Simulation summary

compound  space group  case  method  remark  result
Cd3ZnS4  P-43m  (110) surface plane  r²SCAN  on (110), nearest to Cd and S  ΔE‡_diss from H2(g) (r²SCAN) 0.14 eV; r²SCAN barrier height ΔE‡ for dissociating adsorbed H2 0.27 eV; DFT-r2SCAN transition-state energy for bond cleavage in H2 0.14 eV
Zr4CoCu  P4/mcc  (100) surface  the study of adsorption in BEEF-vdW (on RPBE's structures)  -  standard deviation of the hydrogen adsorption energy over the BEEF-vdW ensemble 0.09 eV